Simulation summary

indium in Im-3m, cubic was studied in WC, where its density of states within about 0.2 eV of the Fermi level equals 0.476 states/eV per atom and its mean Fermi velocity equals 14.41 10⁵ m/s.
Within DFT-LDA, a (100)-oriented surface of ordered MoAs0.5P0.5 in Pmn21, orthorhombic (6.6 Å slab) is found to have a density of states within about 0.2 eV of the Fermi level of 0.793 states/eV per atom.
Within GGA-PBE, Ta2NbC3 in P-3m1, trigonal is found to have a density of states within about 0.2 eV of the Fermi level of 0.316 states/eV per atom.
Within GGA-PBE, a (11-20)-oriented surface of TiTaCN in R3m, rhombohedral (9.2 Å slab) is found to have a density of states within about 0.2 eV of the Fermi level of 0.340 states/eV per atom.